DFT results

monoclinic HfZrIrP (Pm, monoclinic)
functional: MACE-MPA-0 (machine-learned potential)
bulk modulus: 163 GPa

alpha-Ti (P63/mmc), +4.5% uniaxial strain along [11-20]
functional: PBE
calculated band gap: 0.00 eV
measured: unstrained Ti (P63/mmc): band gap 0 eV (a metal, no gap)

monoclinic LaLuAl$_2$O$_6$ (Pm, monoclinic)
functional: PBEsol
electron effective mass: 0.49 m_e

tetragonal ordered Si$_{1.5}$Ge$_{0.5}$C (I$\bar{4}$m2, tetragonal)
functional: PBEsol+D3
volume: 13.1 Å³/atom